Simulation summary

formula, symmetry, system, method, remark, result
trigonal ordered Ba0.5Ca0.5ZnGe, P-3m1, "neutral Ca_Ba, 24-atom cell, from the pure elements", DFT (PBEsol), -, formation enthalpy 0.2 eV
tetragonal Ag9ZnIn2, P4/mmm, -, HISS, -, DOS within ~0.4 eV of EF 0.243 states/eV per atom
monoclinic ordered Ga0.5Al0.5P0.75Sb0.25, C2, -, hybrid DFT (HSE06), -, calculated width of the largest electronic gap close to EF 1.754 eV; calculated highest occupied to lowest unoccupied eigenvalue gap 1.754 eV
Ti6V2CN3, Cm, -, DFT-LDA, -, DOS within ~0.4 eV of EF 0.647 states/eV per atom
rhombohedral ordered MgSe0.5Te0.5, R-3m, "(11-20) surface, 12.1 Å film", SCAN, -, electron affinity (EA) 3.7 eV
cubic Ba3SiO5 (tribarium silicate), P-43m, "neutral V_O (4-fold site), 36-atom cell", DFT (PBEsol), -, calculated width of the largest electronic gap close to EF 2.111 eV; calculated highest occupied to lowest unoccupied eigenvalue gap 2.111 eV
tetragonal Rh5Cu, P4/mmm, -, MS-PBEl, -, DOS within ~0.2 eV of EF 1.247 states/eV per atom
trigonal Zr3Si5C8, P3m1, "As_C (site 5 of 8), 1 in 24", TASK, -, total spin moment per cell 1.006 μ_B; largest local magnetic moment (spin contribution) 0.268 μ_B
trigonal TaSn2PtSe8, P3m1, "S_Se (site 5 of 8), 1 in 32", mBEEF, doubtful: it includes the strain energy of another functional's geometry, energy of substitution 0.1 eV
monoclinic Ag11AuSn4, Pm, far pair, DFT (r2SCAN), -, pair interaction energy E_int (negative values indicate attraction) 0.033 eV
Ti4Fe2PdPtSb4, I-4, -, MACE-MPA-0 (machine-learned potential), -, bulk modulus 150 GPa
tetragonal ordered CaPbTe0.5S1.5, I4/mmm, -, hybrid DFT (HSE06), -, calculated band-gap energy 1.2 eV
Na3Sr3Sb2Bi, -, "(10-10) surface slab, about 14 Å thick (on the ordered crystal's own axes), with Ba for the outermost Sr", HISS, -, electron affinity (EA) 1.7 eV
CuAl2-type CuIn2, -, -, DFT (r2SCAN), -, length of lattice vector a 6.624 Å; cell parameter along the c axis 5.344 Å; volumetric mass density 8.306 g/cm³; average nearest-neighbor distance 2.770 Å; mean separation ⟨d⟩ between copper and its 10 closest neighbors 2.789 Å
tetragonal Hf3Si, I4/mmm, -, WC, -, DOS within ~0.2 eV of EF 0.750 states/eV per atom; average Fermi velocity 3.524 10⁵ m/s
orthorhombic ordered Pb4SnSe1.5S1.5Te2, Amm2, -, DFT-LDA, doubtful: it includes the strain energy of another functional's geometry, formation energy from the elements -0.5 eV/atom
hexagonal Sc2FeCo3, P6_3/mmc, "(10-10) surface, 4.2 Å film", PBEsol+DMFT, -, largest persistent d-electron local moment in the paramagnet 1.639 μ_B; largest unscreened (instantaneous) d-shell local moment 2.256 μ_B
YPt4Ge, -, "(001) surface slab, about 14 Å thick (on the ordered crystal's own axes), with La for the outermost Y", MVS, -, DOS within ~0.2 eV of EF 0.369 states/eV per atom
TlF3, Pnma, "(010) surface, 10.6 Å film", HSEsol, -, ionization potential 11.1 eV
rhombohedral CdAl4As4S, R3m, "Zn_Al (site 3 of 4), 1 in 16", DFT (PBEsol), -, energy of substitution 1.3 eV
Cd5STe4, Imm2, "(100) surface, 9.0 Å film", DFT (PBEsol), -, calculated band-gap energy 1.5 eV
monoclinic ordered Cd0.2Zn0.8Te, Cm, "(010) surface, 6.5 Å film", hybrid DFT (HSE06), -, calculated minimum direct band gap 2.552 eV
monoclinic ordered Ta0.5Nb0.5Co, P2_1/m, "(010) surface, 5.9 Å film", DFT (r2SCAN), -, γ_surf 2.8 J/m^2
CrRh2Co, I4/mmm, "(100) surface, 5.6 Å film", DFT (r2SCAN), -, average nearest-neighbor distance 2.577 Å; slab thickness d between the centres of the outermost atoms 3.763 Å; min. internuclear distance 2.552 Å
ScGaN2, Cm, "(010) surface, 8.4 Å film", SG4, -, ionization potential 4.1 eV
orthorhombic CrIn2SbO8, Cmmm, "F_O (next to 1 Cr), 1 in 16", DFT (PBEsol), doubtful, calculated width of the largest electronic gap close to EF 0.408 eV
hexagonal Sc3SnN2, P6_3/mmc, "P_N, 1 in 12", DFT (r2SCAN), -, DOS within ~0.4 eV of EF 0.248 states/eV per atom
monoclinic Bi3AsS3, P2_1/m, -, hybrid DFT (HSE06), -, calculated width of the largest electronic gap close to EF 0.855 eV; calculated highest occupied to lowest unoccupied eigenvalue gap 0.855 eV
monoclinic PbGeP2O8, C2/c, "neutral V_Ge, 48-atom cell", DFT (r2SCAN), -, total spin moment per cell 2.061 μ_B; largest local magnetic moment (spin contribution) 0.618 μ_B
Ta4Ru3Al, P4/mmm, "(110) surface, 6.3 Å film", PET-OMAD-S (machine-learned potential), -, γ_surf 2.4 J/m^2
Sr3Ti2O6, I4/mmm, "(101) surface, 3.8 Å film", hybrid DFT (HSE06), -, work function 2.7 eV
NiAs-type titanium monosulphide, -, -, DFT-LDA, -, DOS within ~0.4 eV of EF 0.554 states/eV per atom